We ran HSE06 hybrid DFT on a (11-20)-oriented surface of CoPtCu$_{4}$ (P-3m1, No. 164) (7.8 Å film) (remark: doubtful: it includes the strain energy of another functional's geometry) and found that its surface formation energy is 1.6 J/m2. We ran MEAM (force field) on the (100) surface of CoNi3 (Imm2) (3.7 Å film) and found that its surface formation energy is 2.0 J/m2. We ran CHGNet 0.3.0 (machine-learned potential) on a (1 0 0)-oriented surface of LaFe$_{2}$AlO$_{6}$ (Imm2, No. 44) (5.6 Å film) and found that its surface formation energy is 0.7 J/m2. We ran DFT (PBEsol) on a (0 1 0)-oriented surface of Y$_{7}$Pd$_{2}$Se$_{2}$ (Imm2, No. 44) (7.6 Å film) and found that its surface formation energy is 1.5 J/m2. When a (0 1 0)-oriented surface of BaMg$_{5}$Ga$_{2}$ (Immm, No. 71) (12.2 Å film) is calculated with HSE06 hybrid DFT (remark: doubtful: it includes the strain energy of another functional's geometry), the surface formation energy is 0.7 J/m2. We ran PET-OMat-S (machine-learned potential) on a (1 1 0)-oriented surface of BaPdCuGa$_{2}$ (P4/nmm, No. 129) (6.5 Å film) and found that its surface formation energy is 0.6 J/m2. When a (11-20)-oriented surface of RbSbTe$_{2}$ (R3m, No. 160) (4.4 Å film) is calculated with HSE06 hybrid DFT (remark: doubtful: it includes the strain energy of another functional's geometry), the surface formation energy is 0.1 J/m2. When the (100) surface of ZrAg2 (I4/mmm) (5.3 Å film) is calculated with DFT-LDA (remark: doubtful: it includes the strain energy of another functional's geometry), the surface formation energy is 2.0 J/m2. We ran PET-OMAD-S (machine-learned potential) on a (1 1 0)-oriented surface of BaInP (P4/nmm, No. 129) (9.6 Å film) and found that its surface formation energy is 0.3 J/m2. We ran r2SCAN meta-GGA on the (11-20) surface of Ti3Ru4Zn (R-3m) (8.6 Å film) and found that its surface formation energy is 2.5 J/m2. When a (11-20)-oriented surface of cadmium sulfide (R3m, No. 160) (4.1 Å film) is calculated with r2SCAN meta-GGA, the surface formation energy is 0.4 J/m2. We ran r2SCAN meta-GGA on a (1 1 0)-oriented surface of HoOH (F-43m, No. 216) (5.5 Å film) and found that its surface formation energy is 1.1 J/m2. When a (11-20)-oriented surface of PtNi$_{2}$Cu$_{3}$ (P-6m2, No. 187) (5.2 Å film) is calculated with SevenNet-0 (machine-learned potential), the surface formation energy is 1.6 J/m2. We ran MS-B86bl on a (1 1 0)-oriented surface of Zr$_{4}$AuAg (P4/mmm, No. 123) (9.2 Å film) (remark: doubtful: it includes the strain energy of another functional's geometry) and found that its surface formation energy is 1.8 J/m2. When a (10-10)-oriented surface of discandium carbide (P-3m1, No. 164) (14.2 Å film) is calculated with r2SCAN meta-GGA (remark: doubtful: the cells may differ in a second way, such as a distortion that only some of them made, so their differences needn't come from the stated change), the surface formation energy is 1.6 J/m2. When a (0 0 1)-oriented surface of chromium monosilicide (P4/nmm, No. 129) (10.3 Å film) is calculated with DFT-LDA (remark: doubtful: it includes the strain energy of another functional's geometry), the surface formation energy is 4.3 J/m2.